According to r²SCAN+rVV10, non-polar orthorhombic (Pbcn) HfO2 with Y on 3.12% of the cation sites, Gd on 3.12% of the cation sites and compensating vacancies on 1.56% of the O sites (stress-free, one quasi-random Hf30YGdO63 cell) has a CN_eff(O) of 2.9 and a d_mean(O), bond length of 2.084 Å.